DFT results

* neutral He atom interacting with a neutral Au atom in vacuum, sign convention: + for a positive Au end, state: lowest found: scalar-relativistic r2SCAN dipole moment function μ(R) at R = 1.4 Å -2.02 D, dipole moment function μ(R) at R = 1.5 Å -1.90 D, dipole moment function μ(R) at R = 1.6 Å -1.76 D, dipole moment function μ(R) at R = 1.8 Å -1.43 D, dipole moment function μ(R) at R = 2 Å -1.09 D, dipole moment function μ(R) at R = 2.2 Å -0.78 D
* an isolated pair of neutral N and Co atoms, lowest electronic state found, positive if the Co end is positive: scalar-relativistic r2SCAN dipole moment function μ(R) at R = 0.4 Å -1.80 D, dipole moment function μ(R) at R = 0.45 Å -0.63 D, dipole moment function μ(R) at R = 0.5 Å -0.50 D, dipole moment function μ(R) at R = 0.6 Å -1.73 D, dipole moment function μ(R) at R = 0.7 Å -1.99 D, dipole moment function μ(R) at R = 0.8 Å -1.89 D